Simulation summary

Q: What does PBE+D3 give for wurtzite GaN (+3% biaxial strain in the (11-20) plane)?
A: The lowest zone-center optical phonon frequency (negative if imaginary) is 130.1 cm^-1.